Calculated properties

δ-TaN (Fm-3m), r2SCAN structure by LAK (remark: the lattice has imaginary phonons at 295 K in one or more functionals) → ρ₀λ figure of merit in the constant-mean-free-path approximation 4.64 ×10⁻¹⁶ Ω m²
Ga2O3 in the amorphous state, 14 non-hydroxyl O atoms (those within 4 Å of the defect) at interstitial H (charge +1; as a hydroxyl; nearest metals Ga at 2.3 Å, Ga at 2.4 Å, Ga at 2.4 Å, Ga at 2.8 Å and Ga at 3.0 Å) by DFT (r2SCAN) (remark: not checked against measurements; a learned potential made the glass; without the cell's charged background, about 0.2 eV higher per unit of positive charge) → site-averaged initial-state O 1s CLBE shift relative to the same sites without the defect 0.18 eV
low-density a-InGaZnO4 (ρ = 5.24 g/cm³), Ga atom (bonded to 4 O; 3.73 Å from the defect) at an O vacancy holding one H (charge -1; as H on metal; the missing O was bonded to 2 In and 2 Zn; nearest metals In at 1.5 Å, In at 2.1 Å, Zn at 2.5 Å, Zn at 2.6 Å and Ga at 3.9 Å) by DFT (r2SCAN) (remark: not checked against measurements; a learned potential made the glass; metals trap two of the electrons, and in HSE06 such forms are almost never as stable as charge +1; without the cell's charged background, about 0.2 eV higher per unit of positive charge; with the core hole its sign may differ) → initial-state Ga 1s core-level shift (CLS) from the mean Ga binding energy in the defect-free film 0.02 eV, initial-state gallium 1s core-electron binding energy minus that of the same atom without the defect -0.11 eV
D022-Ga3Ti, (111) top surface, current in that plane and perpendicular to [1-10], single crystal with fully diffuse surfaces by r²SCAN + a Boltzmann size-effect model (remark: not checked against measurements; its bulk resistivity comes from a calculation that missed its lab check) → thin-film resistivity at 295 K and 5 nm thickness 26.4 μΩ cm, thin-film resistivity at 295 K and 10 nm thickness 19.8 μΩ cm, thin-film resistivity at 295 K and 20 nm thickness 16.1 μΩ cm
Si, monovacancy complexed with chlorine at an interstitial site (V_Si–Cl_i), net spin 1 μB at charge +2 and 0 μB at charge +1 by DFT (r2SCAN) (remark: may be a broken-symmetry spin state; one charge would lose its carrier to a band; this method missed its lab check) → (2+/+) thermodynamic transition level above the valence band edge -0.06 eV, (2+/+) thermodynamic transition level below the conduction band edge 0.84 eV
SiHCl2(a) → SiHCl(a) + Cl(a) on the Rh(111) facet by harmonic transition-state theory on r²SCAN+rVV10//rev-vdW-DF2 (remark: the same calculation in rev-vdW-DF2 missed its lab check on barriers; the slab's lower magnetic state isn't used) → log10 of the forward rate coefficient in s⁻¹ at 200 °C 12.2, log10 of the forward rate coefficient in s⁻¹ at 300 °C 12.2, log10 of the forward rate coefficient in s⁻¹ at 400 °C 12.3, log₁₀(k_−1/s⁻¹), reverse step, per site with θ = 1 for each reacting adsorbate, T = 300 °C 5.8
monoclinic (P21/c) ZrO2 with Y on 6.25% of the cation sites, Ge on 3.12% of the cation sites and compensating vacancies on 1.56% of the O sites, stress-free, one quasi-random Zr29Y2GeO63 cell by hybrid DFT (HSE06) (remark: not checked against measurements) → calculated band gap (counting any defect levels) 5.30 eV
a free-standing (100) film of 6 cation layers cut from monoclinic (P21/c) HfO2, with 2 HCl taken up on each face per 27 Å² cell by r²SCAN+rVV10 (remark: not checked against measurements) → average bond distance in metal layer 1 counting inward from the surface (mean of top and bottom) 2.209 Å, average bond distance in metal layer 2 counting inward from the surface (mean of top and bottom) 2.126 Å, average bond distance in metal layer 3 counting inward from the surface (mean of top and bottom) 2.126 Å
reaction Rh(CH3CH(CH2)CH3)(CO)2* → Rh(CH3C(CH2)CH3)(CO)2* + H* on Al/Rh-terminated RhAl(110) by r²SCAN+rVV10//rev-vdW-DF2 (remark: the same calculation in rev-vdW-DF2 missed its lab check; the barrier may be too low, as DFT didn't follow the whole path) → activation energy (Ea) relative to the adsorbed reactant state 0.23 eV
porous organosilicate glass (SiCOH) with a CH3:Si ratio of 2:3 (Si27C18O45H54 model), reaction Si-O + HF → Si-F + H-O of one molecule with one Si-O bond, lowest found in a search over such bonds by r²SCAN+rVV10 (remark: this method missed its lab check on reaction energies; the glass is a bond-switching model) → reaction energy relative to the gas-phase molecule and the pristine glass (negative = exothermic) -0.67 eV
In2O3 in the amorphous state, H atom (neighbours In at 1.74 Å (which has 4 O); nearest O at 2.66 and 2.75 Å) at an O vacancy holding two H (charge 0; as two H on metals; the missing O was bonded to 4 In; nearest metals In at 2.1 Å, In at 2.4 Å, In at 2.7 Å, In at 2.8 Å and In at 3.5 Å) by DFT (r2SCAN) (remark: such values missed their lab check, which had only other elements; a learned potential made the glass; includes a lasting rearrangement of the glass) → ²H C_Q 0.052 MHz, ηQ 0.24
reaction Mo(N(CH3)2)* + H* → Mo* + HN(CH3)2* on Si-terminated tetragonal MoSi2(112) by rev-vdW-DF2 (remark: the saddle is only one stage's, and another may be higher; DFT didn't follow the whole path) → Mo-N bond length in the transition state (breaking bond) 3.14 Å, d(N–H) at the transition state for the incipient bond 1.03 Å, modulus of the imaginary harmonic frequency of the transition structure on a rigid slab 128 cm^-1, total net Bader charge of the adsorbed species in the TS geometry 0.11 e, ZPE difference between transition state and initial state 0.11 eV
aqueous-phase oxidation of GeH2(OH)-SiH3 (a cluster representing SiGe) at the Ge-Si bond by the HO2⁻ ion, 3 further explicit waters, etchant at 1 mol/L, multistep oxidation by ωB97M-V/C-PCM//B3LYP-D4 (remark: this method missed its lab check) → ΔGRC relative to isolated reactants (T = 25 °C) 5.4 kJ mol⁻¹, G_rel of the Si–O bond-forming, H-transfer transition state TS1 (25 °C, zero at separated reactants) 22.4 kJ mol⁻¹, ΔG of the pre-cleavage intermediate measured from the separated reactants at 25 °C -2.8 kJ mol⁻¹, Gibbs energy of the second transition state relative to the separated reactants (Ge-O forms, Ge-Si breaks and O-O breaks, 25 °C) 19.8 kJ/mol, ΔG of the product complex vs. separated reactants (25 °C) -459.9 kJ mol⁻¹
dissociative ionization of gaseous IrOCl into IrO + Cl⁺ + 2 e⁻ by electron impact by PBE0-D3(BJ)//ωB97X-D3(BJ) (remark: not checked against measurements; a ground state's spin is unsure) → Eth (thermochemical, 0 K) 16.96 eV
an isolated pair of neutral Cl and Sc atoms, lowest electronic state found, relative to the separate atoms by scalar-relativistic LDA (remark: not checked against measurements) → interaction energy at a separation of 1 Å 74.78 eV, interaction energy at a separation of 1.1 Å 49.06 eV, interaction energy at a separation of 1.2 Å 32.31 eV, interaction energy at a separation of 1.3 Å 19.79 eV, interaction energy at a separation of 1.4 Å 11.21 eV, interaction energy at a separation of 1.5 Å 5.255 eV
pair of neutral P and Cu atoms in vacuum, lowest electronic state found, spin-unrestricted by scalar-relativistic r²SCAN (remark: spin-contaminated, so the true ground state's may differ) → excess of α over β electrons at an interatomic distance of 0.2 Å 0.00, excess of α over β electrons at an interatomic distance of 0.3 Å 0.00, excess of α over β electrons at an interatomic distance of 0.6 Å 0.00